DFT results

Mn6BSi2 (P-62m), spins alternating (0001) planes by SCAN => mean atomic volume 11.1 Å³ per atom